With r2SCAN, we obtain for ordered AlAs0.5Sb0.5 (space group R3m) an incompressibility of 64 GPa.

Calculations on HfTa5Ti4Si6 (space group Amm2) with SevenNet-l3i5 (machine-learned potential) yield an incompressibility of 179 GPa.

Calculations on EuPbTi2O6 (space group P4/mmm) with MACE-MPA-0 (machine-learned potential) yield an incompressibility of 179 GPa.

With PET-MAD-S 1.6 (machine-learned potential), we obtain for wurtzite InP (space group P6_3mc) an incompressibility of 65 GPa. In the lab, InP (zincblende, F-43m) shows a bulk modulus of 71.1 GPa (single crystal, 300 K, from measured elastic constants, ultrasonic wave velocities).

With GFN1-xTB (tight binding), we obtain for GaAs (space group R-3m) an incompressibility of 50 GPa. Measurements on GaAs (cubic, F-43m) find a bulk modulus of 75 GPa.

Calculations on wurtzite CdTe (space group P63mc) with SevenNet-l3i5 (machine-learned potential) yield an incompressibility of 37 GPa. Experimentally, CdTe (cubic, F-43m) has a bulk modulus of 42.4 GPa (298 K).

Calculations on Zn6SeSTe4 (space group P3) with Stillinger-Weber (force field) yield an incompressibility of 76 GPa.

Calculations on In2Ga2SiO8 (space group C2/m) with MACE-MPA-0 (machine-learned potential) yield an incompressibility of 143 GPa.